DFT results

We ran B3LYP+D3(BJ)-ATM on GdScO3 (gadolinium scandium oxide) [#164] (superlattice with 4/4 periodicity) and found that its maximum local spin moment is 6.809 Bohr magnetons.